Formula, Space group, Theory, Remark, Enthalpy of formation [eV/atom]
YNbO4, I4_1/amd, SevenNet-0 (machine-learned potential), -, -3.04
Sb2Si3S9, P6_3/m, DFT (LDA), doubtful: it includes the strain energy of another functional's geometry, -0.47
La3NPBi, P2_1/m, PET-OMat-S (machine-learned potential), -, -1.31
Hf3ZrTi4As4, Amm2, hybrid DFT (HSE06), -, -1.05
Hf2Ta3Nb2C7, I4mm, MACE-MPA-0 (machine-learned potential), -, -0.75
Sr2GeAsSb, P-1, hybrid DFT (HSE06), doubtful: it includes the strain energy of another functional's geometry, -0.83
NbSeI, F-43m, PET-MAD-S 1.6 (machine-learned potential), -, -0.96
Sc2CrF8, C2/m, r2SCAN+rVV10, -, -3.84
HfCoSi2, Cmcm, DFT-PBEsol, -, -0.73
CaMg5Y4, P4/mmm, SOGGA, doubtful: it includes the strain energy of another functional's geometry, -0.09
ZrSn3Se8, P2/m, MS1, doubtful: it includes the strain energy of another functional's geometry, -0.55
LaZn2As2, P-3m1, hybrid DFT (HSE06), doubtful: it includes the strain energy of another functional's geometry, -0.81